## Ta3Nb4VC4 in P3m1, No. 156
MACE-MPA-0 (machine-learned potential) results
elastic constant C44: 83.47 GPa

## titania in P3_121, No. 152, +2.4% (0001) biaxial strain
PBEsol results
energy relative to the unstrained cell: 4.620 meV/atom
mean in-plane stress, positive in tension: 1.673 GPa

## TiWAl6 in C2/m, No. 12
EAM (force field) results
remark: doubtful: it relaxed to a cell whose proportions differ from the given one's by over 8%
lowest optical phonon at the zone centre (negative if imaginary): 76.02 cm⁻¹

## Ni3GaN in Pm-3m, No. 221, fixed Mn3GaN cell
AM05 results
net magnetic moment: 0.0 μB/atom